r2SCAN+rVV10 run on orthorhombic CoB(001)/orthorhombic YAlO3(110) finished: shortest interfacial contact distance = 1.44 angstrom, interface dipole potential = 1.74 eV